Calculated properties

SrPbO2 [C2/c] by r2SCAN => total magnetic moment per atom 0.00 μB/atom
skutterudite ThOs4As12 by r2SCAN => total magnetic moment per atom 0.00 μB/atom
Gd2CCl2 [P-3m1] by PBE => total magnetic moment per atom 2.80 μB/atom
monoclinic N2 S3 Sm4 [C2/m] by r2SCAN (remark: 4f moments left out) => total magnetic moment per atom 0.00 μB/atom